DFT results

Compound & Case & Method & Remark & Result \\
\hline
TiN(111), with a full layer of O in the places of the next N, and H on one O in three & reaction O-H* + Ta(NMe2)5 → O-Ta(NMe2)4* + HNMe2 (Ta(NMe2)5 = pentakis(dimethylamido)tantalum), 0.93 nm² cell & r²SCAN+rVV10 & not checked against measurements; crowded by its periodic images & reaction energy including product desorption, relative to the separated reactants -0.93 eV \\
β-Si$_{3}$N$_{4}$(0001) with surface group densities of 6.0 nm⁻² for NH$_{2}$ and 6.0 nm⁻² for NH & etch step (*N)2GeF2 + HCl(g) → (*N)GeClF2 + *NH (HCl breaking the Ge-N back bond; once the site has reacted with 1 HF; Ge in place of the reacting Si atom; the site also has a dative bond to *NH2), in-plane cell area of 1.50 nm² & r²SCAN+rVV10 & not checked against measurements; other bonds change too & ΔE$_{r}$ for the best of the sites examined (separated reactants to product) -0.90 eV \\
reaction Ru(CH3C(CH2)CHC(CH2)CH2)(EtCp)* → Ru(EtCp)* + CH3C(CH2)CHC(CH2)CH2* on Ru(10-15) & - & rev-vdW-DF2 & this method puts whole depositions too far uphill & reaction energy at infinite separation of the adsorbed species -1.20 eV \\
reaction AlH2(dmap)* → AlH(dmap)* + H* on Al-terminated θ-CuAl2(001) & dmap: 1-dimethylamino-2-propoxide & RPBE//rev-vdW-DF2 & this method puts whole depositions too far uphill & reaction energy at infinite separation of the adsorbed species 0.27 eV \\
elementary step CH$_{3}$C(CH)OH* + * → CH$_{3}$C(C)OH* + H* on Rh(111) & - & r²SCAN+rVV10//rev-vdW-DF2 & not checked against measurements; the slab's lower magnetic state isn't used & reaction energy at infinite separation of the adsorbed species -0.49 eV \\
conversion of H$_{2}$O* + O* into 2 OH* on the Mo(321) slab & - & optB88-vdW//rev-vdW-DF2 & not checked against measurements & reaction energy at infinite separation of the adsorbed species -0.99 eV \\
MoO(NH)* → Mo(OH)N* on the Mo/N-terminated β-Mo$_{2}$N(001) surface & - & r²SCAN+rVV10//rev-vdW-DF2 & this method puts whole depositions too far uphill & reaction energy at infinite separation of the adsorbed species 0.81 eV \\
bond scission in CH2C(C)N* yielding CH2CC* + N* on hexagonal MoSi2(10-11) terminated by Si atoms & - & optB88-vdW//rev-vdW-DF2 & not checked against measurements & reaction energy at infinite separation of the adsorbed species 0.68 eV \\
the reaction CCHCHCCHO* → CCHCHC* + HCO* on Ir(111) & - & r²SCAN+rVV10//rev-vdW-DF2 & not checked against measurements & reaction energy at infinite separation of the adsorbed species -0.44 eV \\
elementary step CHCCHCHCHC* → CHCCH* + CHCHC* on Si-terminated IrSi(011) (b < a < c setting) & - & rev-vdW-DF2 & not checked against measurements & reaction energy at infinite separation of the adsorbed species 0.19 eV \\
amorphous Si2N2O with 1.7 NH2, 3.4 OH and 3.4 NH per nm² & reaction Mo(CO)6 → Mo(CO)5* + CO, 1.18 nm² cell & HSE06-D3(BJ)//r²SCAN+rVV10 & not checked against measurements; its edge-sharing tetrahedra may be unusually reactive; one patch of a glass that a learned potential made; the slab has a lower form & reaction energy before product desorption, relative to the separated reactants 0.02 eV; reaction energy including product desorption, relative to the separated reactants 0.18 eV; desorption energy of the gaseous by-product 0.16 eV \\
otherwise clean Si(001)-2×1, with its top layer of Ge & reaction Si2H5* → SiH2* + SiH3* (decomposition of an adsorbed fragment; the group's SiH3 moves to a surface Ge atom that is three or more bonds from its site, and its Si atom bonds to a surface Ge atom that is two bonds from its site) at the two atoms of one dimer (Ge-Si2H5 and Ge-H), 2.36 nm² cell & r²SCAN+rVV10 & not checked against measurements & best-site reaction energy to the product, among the sites sampled -0.50 eV \\
fluorinated rutile SnO$_{2}$(110) surface with 4.7 terminal and 4.7 bridging F atoms per nm² & etch step *SnF + HCl(g) → *SnF-Cl + H (on 1 F) (HCl splitting its H-Cl bond), cell area 1.29 nm² & HSE06-D3(BJ)//r²SCAN+rVV10 & not checked against measurements; other bonds change too; sensitive to the slab's thickness; the product isn't quite the equation's & ΔE from the separated reactants to the product 0.31 eV \\
amorphous HfO$_{2}$ with 6.7×10¹⁴ OH/cm² & reaction Hacac → acac* + H* (by O-H scission; Hacac = acetylacetone (enol)), supercell area of 1.19 nm² & rev-vdW-DF2//r²SCAN+rVV10 & not checked against measurements; one patch of a glass that a learned potential made & reaction energy before product desorption, relative to the separated reactants -1.01 eV \\
reaction AlH2(Cp)* → AlH2* + (Cp)* on Al-terminated Al3Ti(110) & - & rev-vdW-DF2 & this method puts whole depositions too far uphill & reaction energy at infinite separation of the adsorbed species 0.50 eV \\
methyl-functionalized amorphous SiO$_{2}$ (model of SiOCH) with 2.8 Si-CH$_{3}$/nm² and 1.4 OH/nm² & reaction O-H* + IiPr → O* and (IiPr·H)* (IiPr = 1,3-diisopropylimidazol-2-ylidene), supercell area of 1.45 nm² & HSE06-D3(BJ)//r²SCAN+rVV10 & not checked against measurements; one patch of a glass that a learned potential made; the slab may have a lower form & reaction energy before product desorption, relative to the separated reactants -1.64 eV \\